Simulation summary

SiC (F-43m), Ta on Si's site at the Si core of the 90° Shockley partial, Burgers vector 1/6⟨112⟩, line along ⟨110⟩, glide plane (111), core structure: glide set, with the double-period reconstruction, one defect per 12.3 Å of line / dielectric-dependent r2SCAN hybrid on r2SCAN geometries (remark: the same calculation in r2SCAN missed its lab check in Si) / binding energy to the dislocation (positive if they attract, charge +1) 0.92 eV
cubic Si (silicon) (Fd-3m), interstitial F at the perfect 60° dislocation, Burgers vector 1/2⟨110⟩, line along ⟨110⟩, glide plane (111), core structure: glide set, with a 5/7 ring and its core atoms paired along the line, one defect per 15.4 Å of line / HSE06 on r2SCAN geometries (remark: the same calculation in r2SCAN missed its lab check) / binding energy to the dislocation (positive if they attract, Fermi level 0.23 eV above the valence band) 1.17 eV / binding energy to the dislocation (positive if they attract, Fermi level 0.73 eV above the valence band) 1.17 eV
cubic GaAs (gallium arsenide) (F-43m), Si on Ga's site at the Ga core of the Lomer edge dislocation, Burgers vector 1/2⟨110⟩, line along ⟨110⟩, glide plane (001), core structure: 5/7 ring, one defect per 16.0 Å of line / r2SCAN (remark: this method missed its lab check in Si; includes the potential of a charged line, which depends on the cell; the crystal between the cell's cores is strongly sheared) / binding energy to the dislocation (positive if they attract, Fermi level 0.24 eV above the valence band) 1.01 eV / binding energy to the dislocation (positive if they attract, Fermi level 0.37 eV above the valence band) 1.01 eV